DFT results

Within DLPNO-CCSD(T)/CBS//B3LYP-D4 plus ωB97M-V/SMD solvation, the aqueous cleavage of the Si-Si bond of SiH2(SiH3)-SiH3 (a cluster model of silicon) by HF with HCl (3 further explicit waters, etchant at 1 mol/L, its parts already together, direct path with no adduct) (remark: this method missed its lab check; the change with temperature is unreliable) is found to have a base-10 logarithm of the per-bond Eyring rate in s⁻¹ at 80 °C and a pre-associated etchant concentration of 1 mol L⁻¹ of -9.8. Within ωB97M-V/C-PCM//B3LYP-D4, Si-N bond scission by aqueous NH3 in Si(NH2)2(OH)-NHSiH3 (a model cluster for Si3N4) (1 M etchant, 3 more waters treated explicitly, associative channel) (remark: this method missed its lab check; the change with temperature is unreliable; ωB97M-V's Si-N barriers are far below those from measured etch rates) is found to have a decadic logarithm of the Eyring–Polanyi rate per bond in s⁻¹ at 80 °C with etchant at 1 mol dm⁻³ of -4.0. Within ωB97M-V/C-PCM//B3LYP-D4, the splitting of Ge(OH)3-OGeH3 (GeO2 model cluster) at the Ge–O bond by H2O2 (its O–O bond remaining unbroken) under aqueous conditions (1 M etchant, 3 more waters treated explicitly, associative channel) (remark: this method missed its lab check; the change with temperature is unreliable) is found to have a decadic logarithm of the Eyring–Polanyi rate per bond in s⁻¹ at 80 °C with etchant at 1 mol dm⁻³ of 3.3. Within LC-ωPBE-D3(BJ)/SMD//B3LYP-D4, the reaction of H3O⁺(aq) with the SiO2 model cluster Si(OSiH3)2(OH)-OSiH3 that hydrolyzes the Si–O bond (1 M etchant, 3 more waters treated explicitly, associative channel) (remark: this method missed its lab check; the change with temperature is unreliable; probably too high, as the hydronium must stay beside the bond) is found to have a decadic logarithm of the Eyring–Polanyi rate per bond in s⁻¹ at 80 °C with etchant at 1 mol dm⁻³ of -2.3 and a decadic logarithm of the Eyring–Polanyi rate per bond in s⁻¹ at 160 °C with etchant at 1 mol dm⁻³ of -1.4. Within LC-ωPBE-D3(BJ)/SMD//B3LYP-D4, the aqueous cleavage of the Hf-O bond of Hf(OH)3-OHf(OH)3 (a cluster model of HfO2) by OH⁻ (no further explicit waters, etchant at 1 mol/L, hydrolysis) (remark: this method missed its lab check; the change with temperature is unreliable; the metal has fewer neighbors than in many solids, so may react far more easily than its film; the metal may hold too few waters; with so few waters the separated reactants lie too high, so the etchant seems too reactive; ωB97M-V's barriers on metals are below measured ones; forms with a further bridge, which can be much lower, were left out) is found to have a decadic logarithm of the Eyring–Polanyi rate per bond in s⁻¹ at 80 °C with etchant at 1 mol dm⁻³ of -2.3. the reaction Sn(CH3)(OH)2-OSn(OH)2CH3 + HCl (aqueous Sn–O cleavage, tin-oxo resist cluster model) (via initial addition of the incoming ligand to the metal, 1 M etchant as a preformed complex, 3 added explicit waters) was studied in r2SCAN-D4/SMD//B3LYP-D4 (remark: this method missed its lab check; the change with temperature is unreliable; the metal has fewer neighbors than in many solids, so may react far more easily than its film; the metal may hold too few waters; ωB97M-V's barriers on metals are below measured ones; forms with a further bridge, which can be much lower, were left out), where its base-10 logarithm of the per-bond Eyring rate in s⁻¹ at 80 °C and a pre-associated etchant concentration of 1 mol L⁻¹ equals 8.9.